Cm(CN<sub>2</sub>)F in Cmcm, No. 63 by r2SCAN meta-GGA => valence-band separation E<sub>v1</sub> − E<sub>v2</sub> within the VBM spin channel 0.30 eV